[DFT-r2SCAN] CrRhPt2 (I-4m2): ρλ along the worst axis = 13.1 ×10⁻¹⁶ Ω m²
[DFT-r2SCAN] SrYPt2 (P4/mmm): ρλ along the worst axis = 13.6 ×10⁻¹⁶ Ω m²
[DFT-r2SCAN] IrP4 (P21/c): ρλ along the worst axis = 125 ×10⁻¹⁶ Ω m²
[DFT-r2SCAN] Sc6Fe2Ag (Immm): ρλ along the worst axis = 33.5 ×10⁻¹⁶ Ω m², spin polarization of the current = 23 %